{"compound": "MoNi2", "space_group": "Immm", "system": "on the lattice of MoPt2", "method": "r2SCAN", "remark": "without LO-TO splitting", "top optical phonon [cm⁻¹]": 141}